PBEsol run on Ga2InN3 (space group Imm2), +2% biaxial strain in (100), no Poisson relaxation finished: average nearest-neighbor distance = 2.007 Å, shortest In nearest-neighbour distance = 2.149 Å, longest In–neighbour distance in the first coordination sphere = 2.188 Å
r²SCAN run on As2B3Sb (space group I-4m2), [001], [110] shear strain component = +2.25% finished: average nearest-neighbor distance = 2.111 Å, shortest B nearest-neighbour distance = 2.088 Å, longest B–neighbour distance in the first coordination sphere = 2.235 Å